Crystal, Symmetry, Case, Method, Remark, Result
wurtzite GaN co-doped with Mg (4.17% of cation sites) and Nb (2.08% of cation sites), -, "fully relaxed, single Ga45Mg2NbN48 SQS", PBEsol, not checked against measurements, "open-circuit LA velocity along c, vL^D 7.80 km s⁻¹"
decomposition of surface-bound BCl2 to surface-bound BCl and chlorine adatom on Cu(111), -, -, harmonic transition-state theory on RPBE//rev-vdW-DF2, -, "log10(k1/s⁻¹), forward step, T = 200 °C 9.4; log10(k1/s⁻¹), forward step, T = 300 °C 10.0; log10(k1/s⁻¹), forward step, T = 400 °C 10.4; log10 of the site-normalized backward rate constant in s⁻¹ at unit coverages, 300 °C 7.1"
bare Mo(110), -, "N atom (in H6NSi3; bonded to 3 Si, and to Mo of the surface) of reacted trisilylamine (split into H7NSi3 (on Mo) and 2 × H (on Mo)), coverage 0.89 per nm²", r2SCAN on r2SCAN+rVV10 geometries, other products may be lower, "Bader effective charge of nitrogen in the ground state -2.22 e; q_Bader(N) with the core hole (hole charge included) -1.74 e; screening electrons gained by the adsorbate with the core hole (Bader count, which overstates charge transfer) 0.92"
gaseous RhCp(cod), -, "name: (1,5-cyclooctadiene)(cyclopentadienyl)rhodium", binary-encounter-Bethe (BEB) theory on Hartree-Fock orbitals with an ωB97M-V threshold, not checked against measurements; Hartree-Fock's electronic state may differ from DFT's, peak total electron-impact ionisation cross-section 35.5 Å²; peak position of the electron-impact ionization cross section 75 eV
HfO2, "Pca21, #29", sodium-on-hafnium substitution, DD-RSH-CAM, -, (3−/−) CTL above the VBM 2.26 eV; (3−/−) CTL below the CBM 4.84 eV
romarchite (SnO), -, interstitial arsenic, r2SCAN+rVV10, -, QTAIM charge of the As atom with the defect in the 0 charge state -0.77 e; QTAIM charge of the As atom with the defect in the -1 charge state -0.95 e
"gas-phase electron–CrOCl3 collision process yielding the CrCl3⁺ fragment ion, a neutral O atom and 2 free electrons", -, -, PBE0-D3(BJ)//ωB97X-D3(BJ), not checked against measurements, "Eth (thermochemical, 0 K) 13.89 eV"
gas-phase dissociative ionization e⁻ + TiCl2(OMe)2 → TiCl(OMe)2 + Cl⁺ + 2 e⁻, -, -, ωB97M-V//ωB97X-D3(BJ), not checked against measurements, "Eth (thermochemical, 0 K) 16.95 eV"
amorphous oxide with a metal composition of In:Ga:Zn = 3:1:1, -, "In atom (bonded to 5 O at 2.02 to 2.24 Å), undefected host, quenched structure no. 1", r2SCAN with semicore states, "such values missed their lab check, which had only other elements; a learned potential made the glass", QCC C_Q for In-115 -281 MHz
a-In-Zn-O (cation ratio In:Zn = 1:2), -, "11 O atoms (those within 4 Å of the defect) at interstitial H (charge -1; as H on metal; nearest metals Zn at 1.7 Å, Zn at 1.7 Å, Zn at 1.8 Å, Zn at 2.8 Å and In at 3.2 Å)", r2SCAN, "not checked against measurements; a learned potential made the glass; it may ionize in a larger cell; usually not the lowest form at this charge; without the cell's charged background, about 0.2 eV higher per unit of positive charge", mean initial-state ΔEB(O 1s) relative to the same atoms with no defect -0.22 eV
amorphous Ga2O3, -, "Ga atom (with a share of the trapped electrons; neighbours O at 1.89, 1.94 and 1.95 Å; nearest metal Ga at 2.49 Å; 1.63 Å from the defect) at an O vacancy holding one H (charge -1; as H on metal; the missing O was bonded to 3 Ga; nearest metals Ga at 1.6 Å, Ga at 1.6 Å, Ga at 2.1 Å, Ga at 3.3 Å and Ga at 3.4 Å)", r2SCAN, "not checked against measurements; a learned potential made the glass; metals trap two of the electrons, and in HSE06 such forms are almost never as stable as charge +1; without the cell's charged background, about 0.2 eV higher per unit of positive charge; with the core hole its sign may differ", initial-state ΔBE(Ga 1s) vs. the Ga mean in the defect-free film 0.28 eV; defect-induced initial-state shift in the Ga 1s binding energy of the same atom -0.01 eV
α-cristobalite SiO2(101) with 4.9 single silanols per nm², -, "etch step (*NH)(*O)2SiF + CH3F(g) → (*NH)(*O)SiF2 + *OCH3 (CH3F breaking the Si-O back bond; NH in place of one of the site's O neighbours), 1.63 nm² cell", transition-state theory on HSE06-D3(BJ)//r2SCAN+rVV10 with a ωB97M-V cluster correction, r2SCAN+rVV10 missed its lab check on barriers, log10 of the rate of passage through the TS in s⁻¹ per free site from the gas-phase reactant at 1 Torr and 25 °C -50.3; log10 of the rate of passage through the TS in s⁻¹ per free site from the gas-phase reactant at 1 Torr and 250 °C -28.2; log10 of the rate of passage through the TS in s⁻¹ per free site from the gas-phase reactant at 1 Torr and 600 °C -16.2; log₁₀[k(25 °C)/s⁻¹] for reaction from the adsorbed complex -46.4; log₁₀[k(250 °C)/s⁻¹] for reaction from the adsorbed complex -21.8; log₁₀[k(600 °C)/s⁻¹] for reaction from the adsorbed complex -8.7